Simulation summary

Task: estimate the r2SCAN+rVV10 result for HfCl4 adsorbed on a full inhibitor layer of hexafluoroacetylacetone (enol) (bound by Hhfac → C5HO2F6* + ½ H2; 2.0 per nm²), less one molecule per cell, on clean tungsten (110) surface (1.48 nm² supercell).
Answer: shortest distance from the molecule's Cl to the surface's W 2.60 Å, shortest distance from the molecule's Hf to the surface's W 2.83 Å, height of the precursor's Hf above the undisturbed layer's top heavy atom -1.8 Å and net Bader charge of the adsorbed molecule -0.53 e